CoSi2 in Fm-3m, antimony diffusing by the vacancy mechanism, on Si's site, paired with a vacancy of Si
functional: r²SCAN
remark: not checked against measurements; an upper bound; activation energies built on it missed their lab check
activation energy for migration in three dimensions: 1.84 eV
peak energy of the highest impurity–vacancy exchange step, measured from the most strongly bound impurity–vacancy pair: 1.43 eV

VN in P-6m2, interstitial osmium (Os_i) diffusion
functional: optB86b-vdW on r²SCAN geometries
remark: not checked against measurements
migration energy in the (001) plane: 1.42 eV
activation energy for migration in three dimensions: 1.50 eV
dissolution energy of Os at the rate-limiting saddle point (reference: bulk osmium): 14.23 eV
energy of the true interstitial relative to the lowest-energy configuration, in which it occupies a host site: 1.14 eV
migration barrier for purely interstitial diffusion, without occupying a host lattice site: 0.67 eV

HfB2 in P6/mmm, interstitial silver (Ag_i) diffusion
functional: optB86b-vdW on r²SCAN geometries
remark: not checked against measurements; a lower path may be missing
migration energy in the (001) plane: 3.90 eV
upper bound on the migration barrier for three-dimensional diffusion: 4.14 eV
migration barrier for purely interstitial diffusion, without occupying a host lattice site: 0.18 eV

ZrC in Fm-3m, interstitial palladium (Pd_i) diffusion
functional: optB86b-vdW on r²SCAN geometries
remark: not checked against measurements
activation energy for migration in three dimensions: 2.10 eV
dissolution energy of Pd at the rate-limiting saddle point (reference: bulk palladium): 8.02 eV
energy of the true interstitial relative to the lowest-energy configuration, in which it occupies a host site: 1.60 eV
migration barrier for purely interstitial diffusion, without occupying a host lattice site: 0.51 eV

diffusion of the interstitial B in bulk RuAl
functional: r²SCAN
remark: this method missed its lab check
activation energy for migration: 1.38 eV

Ti5Si3 in P63/mcm, interstitial germanium (Ge_i) diffusion
functional: optB86b-vdW on r²SCAN geometries
remark: not checked against measurements
migration energy along [001]: 2.42 eV
upper bound on the migration barrier for three-dimensional diffusion: 5.02 eV
dissolution energy of Ge at the rate-limiting saddle point (reference: bulk germanium): 2.10 eV
energy of the true interstitial relative to the lowest-energy configuration, in which it occupies a host site: 0.07 eV
migration barrier for purely interstitial diffusion, without occupying a host lattice site: 2.35 eV

TiSi2 in Fddd, cadmium diffusing by the vacancy mechanism, on Si's site, paired with a vacancy of Si, axes a < b < c
functional: PBEsol on r²SCAN geometries
remark: not checked against measurements; activation energies built on it missed their lab check
migration energy in the (001) plane: 1.09 eV
upper bound on the migration barrier for three-dimensional diffusion: 1.25 eV
peak energy of the highest impurity–vacancy exchange step, measured from the most strongly bound impurity–vacancy pair: 0.95 eV

RuSi in Pm-3m, tin diffusing by the vacancy mechanism, starting from Sn on Ru's site and a vacancy of Ru, whose lowest pair has Sn moved to Si's site
functional: optB86b-vdW on r²SCAN geometries
remark: not checked against measurements; an upper bound; activation energies built on it missed their lab check
activation energy for migration in three dimensions: 3.19 eV
peak energy of the highest impurity–vacancy exchange step, measured from the most strongly bound impurity–vacancy pair: 1.18 eV

Nb4N3 in I4/mmm, interstitial germanium (Ge_i) diffusion
functional: RPBE on r²SCAN geometries
remark: not checked against measurements; a lower path may be missing
migration energy in the (001) plane: 3.74 eV
upper bound on the migration barrier for three-dimensional diffusion: 5.33 eV
dissolution energy of Ge at the rate-limiting saddle point (reference: bulk germanium): 7.35 eV

IrSi in Pnma, interstitial germanium (Ge_i) diffusion, axes b < a < c
functional: RPBE on r²SCAN geometries
remark: not checked against measurements; a lower, disordered structure isn't counted
migration energy along [010]: 0.98 eV
migration energy in the (100) plane: 1.45 eV
activation energy for migration in three dimensions: 1.55 eV
dissolution energy of Ge at the rate-limiting saddle point (reference: bulk germanium): 3.31 eV
energy of the true interstitial relative to the lowest-energy configuration, in which it occupies a host site: 0.60 eV
migration barrier for purely interstitial diffusion, without occupying a host lattice site: 1.10 eV

empty Nb site on the Si-terminated C40 NbSi2(10-12) surface, ideal cut, lowest-energy termination
functional: RPBE
remark: the same calculation in r2SCAN missed its lab check on pure metals' adatoms; a lower path may exist; may depend on the cell's size; uses lower magnetic states in which it wasn't relaxed; this ideal face wouldn't be stable in equilibrium
migration barrier along [010]: 3.32 eV
activation energy Q for [010] diffusion, formation plus migration, at exact stoichiometry and 300 °C: 4.41 eV
activation energy for migration across [010]: 3.31 eV
ΔEf + ΔEm for diffusive transport perpendicular to [010], stoichiometric crystal at 300 °C: 4.41 eV

IrAl in Pm-3m, Mg migration by the vacancy mechanism, on Al's site, paired with a vacancy of Al
functional: optB86b-vdW on r²SCAN geometries
remark: not checked against measurements; activation energies built on it missed their lab check
activation energy for migration in three dimensions: 2.54 eV
peak energy of the highest impurity–vacancy exchange step, measured from the most strongly bound impurity–vacancy pair: 2.54 eV